Simulation summary

formula	space group	functional	result	experiment
rock-salt NbC	-	BEEF-vdW	a-axis lattice constant 4.487 Å	a = 4.47 Å (fcc, 298 K)
2H-ZnS	-	r²SCANh	calculated E<sub>g</sub> 3.44 eV	band gap 3.91 eV (2H, 2 K, gap at Gamma)
Mg<sub>2</sub>Ca	P6<sub>3</sub>/mmc, hexagonal	PBEsol	formation energy -0.12 eV atom⁻¹	formation enthalpy -39.3 kJ/mol
PbCrO4	P21/c	r2SCAN	formation energy -1.75 eV atom⁻¹	formation enthalpy -930.9 kJ/mol (298.15 K)